According to HSE06 hybrid DFT, Ni substituting for Zn in spinel ZnGa2O4 (Fd-3m) (1 in 4) (remark: doubtful) has a theoretical largest energy gap near the Fermi level of 3.188 eV. At the DFT (PBEsol) level, Mo8Rh4Al3Ni (I4/mmm) shows an E_form of -0.14 eV atom⁻¹. According to DFT-LDA, a S substitutional on O in FeC6N6H8O2 (C2/m) (on 1 of 4 sublattice sites) has a theoretical largest energy gap near the Fermi level of 0.820 eV and a theoretical energy of the lowest unoccupied state relative to the highest occupied state of 0.000 eV. At the DFT (PBEsol) level, the (11-20) facet of B4PAs2Sb (R3m) (film thickness 6.8 Å) shows an electron affinity (EA) of 4.84 eV. At the vdW-DF-cx level, the (11-20) facet of BaRhPd2Ga4 (R-3m) (film thickness 4.2 Å) shows a work function φ of 3.48 eV. According to PET-OMAD-S (machine-learned potential), Sb substituting for Sn (site 3 of 3) in PdSn4 (C2/m) (1 in 24) (remark: doubtful) has a substitutional energy of 0.14 eV. At the MACE-MPA-0 (machine-learned potential) level, BaPt2In (P63/mmc) shows a lowest zone-centre optic mode frequency (negative when imaginary) of 27.51 cm^-1. At the optB88-vdW level, ordered SnS0.75Se1.25 (P3m1) shows a theoretical largest energy gap near the Fermi level of 0.753 eV and a theoretical energy of the lowest unoccupied state relative to the highest occupied state of 0.753 eV. According to HSE06 hybrid DFT, a film, in (0001) orientation, of Mn2Ga2Si (around 10 Å in thickness, indices relative to the ordered structure's axes, outermost Ga exchanged for In) has a DOS near EF (about ±0.2 eV) of 0.438 states/eV per atom, a spin polarisation in the vicinity of the Fermi level of -47.55 % and a maximum atom-resolved spin moment of 3.493 μ_B. At the SevenNet-l3i5 (machine-learned potential) level, the (110) facet of In2AsBi (I-42d) (film thickness 4.6 Å) shows a surface energy per unit area of 0.25 J m-2. According to r2SCAN meta-GGA, Ba2Sr6Ca (C2/m) has a DOS near EF (about ±0.2 eV) of 1.289 states/eV per atom. At the DFT (PBEsol) level, the (100) surface of HfPd2Cu (I4/mmm) (5.9 Å film) shows a surface energy per unit area of 2.26 J m-2. According to r²SCAN+D3(BJ), a neutral vacant Ti site (site 2 of 3) in NbTi5O12 (C2/m) (36-atom cell, chemical potentials of the pure elements) (remark: doubtful: it includes the strain energy of another functional's geometry) has a formation energy E_f of 10.70 eV. At the HSE06 hybrid DFT level, In4Al3P5Sb2 (Cm) shows a unit-cell parameter a of 18.14 Å, a unit-cell parameter b of 4.169 Å, a cell length c of 10.23 Å and a conventional unit cell angle β of 111.8 degrees. According to MACE-MPA-0 (machine-learned potential), Zr2Ta3Si4 (P21/c) has a B0 of 193 GPa. According to HSE06 hybrid DFT, the (0001) facet of Ca2RuZn6 (P-3m1) (film thickness 5.8 Å) has a DOS near EF (about ±0.2 eV) of 0.483 states/eV per atom.